[r²SCAN+D3(BJ)-ATM] Hf4ZrSSe9 (P3m1, no. 156), neutral point defect H_{i}, 45 atoms per supercell (remark: doubtful): net magnetic moment of the simulation cell (spin only) = 0.469 μ_B, highest spin moment of any atom = 0.060 μ_B